According to ωB97X-D3(BJ), the pre-reactive complex for the protonolysis reaction Ru(OH)F4 + H2O → Ru(OH)2F3 + HF in the gas phase (quartet PES) has a ΔS(298 K, 1 bar) relative to separated reactants of -150.0 J/(mol K), a Hirshfeld charge of the first reactant fragment of -0.25 e and a fragment spin population of reactant 1 of 2.99.
At the DD-PBE0 on HSE06 geometries level, the (C_Si + N_C) complex in 3C-SiC (3C polytype, charge 0, spin 1/2, about C3v symmetry, nucleus: N with 3 Si at 1.77 Å, part of the defect, 2.72 Å from the atom with the most spin) shows an isotropic part of the nitrogen-14 hyperfine tensor of 15.5 MHz, an axial part b of the ¹⁴N hyperfine interaction (A∥ = a_iso + 2b) of 0.47 MHz, a ¹⁴N quadrupole coupling constant e²qQ/h of -2.45 MHz and a Voronoi spin population of the atom of 0.014 electrons.
At the rev-vdW-DF2 level, the surface dissociation step SiF3* + * → SiF2* + F* on Co/Si-terminated CoSi2(110) (remark: this method missed its lab check) shows an energy barrier for the surface reaction from the adsorbed initial state of 0.50 eV.
According to transition-state theory on rev-vdW-DF2//r2SCAN+rVV10, the reaction NH3 → NH2* + H* (dissociative adsorption) on bare InAs(110) (1.57 nm² cell) (remark: r2SCAN+rVV10 missed its lab check on barriers) has a log10 of the gas-surface reaction rate in s⁻¹ per free site at a reactant gas pressure of 1 Torr and 200 °C of -7.0, a log10 of the gas-surface reaction rate in s⁻¹ per free site at a reactant gas pressure of 1 Torr and 300 °C of -5.3, a log10 of the gas-surface reaction rate in s⁻¹ per free site at a reactant gas pressure of 1 Torr and 400 °C of -4.0, a log10 of the rate coefficient in s⁻¹ for crossing the barrier out of the adsorbed state at 100 °C of -11.4, a log10 of the rate coefficient in s⁻¹ for crossing the barrier out of the adsorbed state at 200 °C of -6.2 and a log10 of the rate coefficient in s⁻¹ for crossing the barrier out of the adsorbed state at 300 °C of -2.8.
At the RPBE//rev-vdW-DF2 level, the reaction ScCp2Cl* → Sc(cyclo[CCHCHCHCH])CpCl* + H* on Al/Sc-terminated Al3Sc(111) precovered with 6.9 CH3 per nm² (supercell area of 2.03 nm²) (remark: the barrier may be far too high, as the path may not begin at the reactant's lowest pose; the surface itself rearranges; the layer rearranges into a higher form than its reference, and a lower one may exist; it binds differently on the clean surface) shows a ΔΔE_TS (covered − clean, each vs. gas phase) of 1.82 eV.
According to DD-PBE0 on HSE06 geometries, the (F_O + Hf_Zr) complex in monoclinic ZrO2 (charge 0, spin 1/2, on the O site with 3 Zr at a mean 2.09 Å, about C1 symmetry, nucleus: Zr with 7 O at 2.07 to 2.26 Å, 3.39 Å from the atom with the most spin) has a Voronoi spin population of the atom of 0.036 electrons.
According to r²SCAN, P trapped at a vacancy of Al in Ni3Al [Pm-3m] (remark: not checked against measurements; run without spin, though r2SCAN would give the crystal moments) has a log₁₀ cv for 50% P trapping at 100 °C (cv in vacancies per host atom) of -53.0, a log₁₀ cv for 50% P trapping at 400 °C (cv in vacancies per host atom) of -30.3 and a log₁₀ cv for 50% P trapping at 800 °C (cv in vacancies per host atom) of -19.8.
According to optB86b-vdW on r2SCAN geometries, Cd_Si in MoSi2 [I4/mmm] (remark: not checked against measurements; may not be converged with the cell's size) has a dissolution energy of Cd with elemental bulk Cd and Si as reference states of 2.51 eV.
According to PBEsol ΔSCF on r2SCAN geometries, Ca on Ga's site next to a vacancy of N in wurtzite GaN [P63mc] (charge 0, atom: N with 3 Ga at 1.89 to 1.90 Å and 1 Ca at 2.22 Å, 2.2 Å from the defect) (remark: such values missed their lab check) has a N 1s core-level shift relative to the perfect crystal of -0.87 eV.
According to RPBE ΔSCF on r2SCAN+rVV10 geometries, a Si atom (bonded to 3 Cl and Si; one of 2 alike) of intact adsorbed Si2Cl6 on clean (110) surface of tungsten (adsorption density 0.88 nm⁻²) (remark: not checked against measurements; at best metastable, as a reacted form is lower) has a Si 2p3/2 CLS (reference: Si bonded to 3 Cl and Si in Si2Cl6 gas, adsorbate-free surface WF added) of -1.86 eV.
At the r2SCAN+rVV10 level, the etch step *Ni + *I → NiI(g) (the Ni is an adatom, and takes I from the terrace) on Ni(111) with 1.2 I/nm² on the terrace (0.83 nm² supercell) (remark: not checked against measurements; the open-shell product is less sure) shows a reaction energy including product desorption of 3.85 eV, a reaction energy of the product desorption step of 3.79 eV and a desorption energy of the gas-phase product from its most stable adsorbed configuration found of 3.90 eV.
At the HISS level, indium vacancy with 2 incorporated hydrogen atoms near the interface of amorphous HfO2 on amorphous In2O3 (z = 3.0 Å into amorphous In2O3, with z = 0 at interface 1) (remark: one site in one model; a metastable level in HSE06; includes a wider rearrangement of the stack; the same calculation in HSE06 missed its lab check) shows a (0/-1) charge transition level above the a-In2O3 VBM of 1.39 eV.
According to RPBE on r2SCAN geometries, one impact of a neutral 25 eV Ar atom on hydroxylated monoclinic-HfO2(-111) carrying 2.3 terminal and 2.3 bridging OH/nm², after 4.6/nm² substitutions of F for OH (normal incidence, aim point 0.1 Å from the highest-lying Hf, line–atom distances 1.88 Å (F, 0.6 Å above top) and 0.10 Å (Hf, 0.4 Å below top), 0 K slab, at the peak of the force on the projectile) (remark: not checked against measurements; one trajectory, not a mean) has a relative potential energy (reference: substrate at rest, projectile far from the surface) of 21.61 eV.
According to PBEsol, Pd_i in zinc blende GaAs [F-43m] (ground-state configuration along the migration path) (remark: a rival form or path lies close; the same calculation in r2SCAN missed its lab check) has a minimum principal component of the elastic dipole tensor for q = 0 (positive = expansive) of 5.0 eV, a second-largest principal component of the elastic dipole tensor for charge state 0 (positive if the defect expands the lattice) of 6.5 eV and a P1 in the 0 charge state (elastic dipole principal values ordered P1 ≥ P2 ≥ P3, positive for dilatation of the crystal) of 6.5 eV.
At the collision-limit rate theory on PW6B95-D3(BJ)//ωB97X-D3(BJ) level, the vapor-phase conversion of HfI4 and Ga(CH3)3 into Hf(CH3)I3 and Ga(CH3)2I by exchange of ligands (remark: not checked against measurements; no saddle was found, and the real rate may be far lower) shows an upper bound on log10 k_HPL at 100 °C (k in cm³/molecule/s) of -10.9, an upper bound on log10 k_HPL at 200 °C (k in cm³/molecule/s) of -10.3, an upper bound on log10 k_HPL at 300 °C (k in cm³/molecule/s) of -9.9 and an upper bound on log10 k_HPL at 400 °C (k in cm³/molecule/s) of -9.7.
According to LAK on r2SCAN geometries, a Zn atom (bonded to 4 O; 3.23 Å from the defect) at an O vacancy with one H 3.4 Å away (charge -1; as H on metal; the missing O was bonded to 1 Ga and 3 Zn; the metals nearest to the vacant site are Zn at 1.5 Å, Ga at 1.6 Å, Zn at 2.8 Å, Zn at 3.3 Å and Zn at 3.4 Å) in amorphous InGaZnO_x (In/Ga/Zn molar ratio 1/1/2) (remark: such values missed their lab check; a learned potential made the glass; metals trap two of the electrons, and in HSE06 such forms are almost never as stable as charge +1; the sign means little, as η is near 1) has a zinc-67 quadrupolar coupling C_Q of 18.3 MHz.